DFT results

TaVO5 in Cmcm | HSE06 | calculated band gap: 2.22 eV
Pt2Cu3 in P63/mmc | PET-OMat-S (machine-learned potential) | lowest optical phonon at the zone centre (negative if imaginary): 43.18 cm⁻¹